[r²SCAN+rVV10] SiMe3(NHSiMe3) adsorbed on amorphous HfO2 with 6.7 F per nm², coverage 0.84 per nm², intact (remark: one small patch, and a learned potential made the glass; the surface is metastable, as it has a lower form): shortest bond from adsorbate N to surface Hf = 2.42 Å, largest adsorption-induced change in Si-N bond length = 0.094 Å, largest adsorption-induced change in N-H bond length = 0.016 Å